Simulation summary

| compound | space group | method | calculated energy band gap [eV] |
|---|---|---|---|
| beryllium arsenide (Be₃As₂) | I-42d | r2SCANh | 1.3 |